Calculated properties

SrIrSn3 in I4mm / DFT-PBE / ΔHf: -0.5 eV per atom
cesium cobalt trichloride in P63/mmc / DFT-PBE / ΔHf: -1.2 eV per atom
CuTiSiP in P4/nmm / DFT (r2SCAN) / ΔHf: -0.6 eV per atom
SnCaSe2 in R-3m / hybrid DFT (HSE06) / ΔHf: -1.3 eV per atom
CaCu4P2 in R-3m / HSEsol / ΔHf: -0.5 eV per atom
Sn2Pt2La in C2/m / DFT (r2SCAN) / ΔHf: -0.9 eV per atom
OsTiPbNaO6 in Cm / DFT (r2SCAN) / ΔHf: -2.0 eV per atom
GaAgSiTe4 in Pc / DFT (r2SCAN) / ΔHf: -0.2 eV per atom
MgIn2Se4 in R-3m / hybrid DFT (HSE06) / ΔHf: -0.9 eV per atom
Bi4GeTe7 in P-3m1 / vdW-DF-cx / ΔHf: -0.2 eV per atom [measured: formation enthalpy -231.7 kJ/mol (298 K, EMF)]
Zr2NCl2 in R-3m / r2SCAN+rVV10 / ΔHf: -2.0 eV per atom
CdLiCsSe2 in P42/mmc / DFT (r2SCAN) / ΔHf: -1.2 eV per atom
stannite copper zinc germanium sulfide in I-42m / hybrid DFT (HSE06) / ΔHf: -0.6 eV per atom
KBaRuO4 in P4/nmm / r2SCAN+rVV10 / ΔHf: -2.0 eV per atom
Y5Mg2H8 in I4/mmm / DFT (r2SCAN) / ΔHf: -0.7 eV per atom
Tl2Hg3Gd in P6322 / DFT (r2SCAN) / ΔHf: -0.1 eV per atom
HfLu2O4S in Cmc21 / DFT (r2SCAN) / ΔHf: -3.6 eV per atom
AuYO2 in P63/mmc / r2SCANh / ΔHf: -2.5 eV per atom
Er2Cs3F9 in R3m / DFT (r2SCAN) / ΔHf: -3.8 eV per atom
Cs3BaBr5 in C2/c / r2SCAN+rVV10 / ΔHf: -2.2 eV per atom
NbSn2ScO6 in Imm2 / DFT-PBEsol / ΔHf: -2.3 eV per atom
NH4VCl3 in Cmcm / r2SCAN+rVV10 / ΔHf: -1.1 eV per atom
BAsO3 in Cc / DFT (r2SCAN) / ΔHf: -1.9 eV per atom
ScAlF6 in Fm-3m / DFT (r2SCAN) / ΔHf: -4.1 eV per atom
LuNb3O6 in R-3 / DFT (r2SCAN) / ΔHf: -2.9 eV per atom
Ga2MgAs2 in R-3m / r2SCAN+rVV10 / ΔHf: -0.4 eV per atom
SnYLi in Pnma / DFT-PBE / ΔHf: -0.7 eV per atom
lithium aluminum disulfide in I-42d / r2SCANh / ΔHf: -1.5 eV per atom
Sn4Rh4Hf3 in P-43m / DFT (r2SCAN) / ΔHf: -0.5 eV per atom
NiK2H6 in Fm-3m / DFT (r2SCAN) / ΔHf: -0.3 eV per atom
WRb2NF5 in Cm / DFT (r2SCAN) / ΔHf: -2.6 eV per atom
Zr5S9F2 in C2/m / DFT (r2SCAN) / ΔHf: -2.1 eV per atom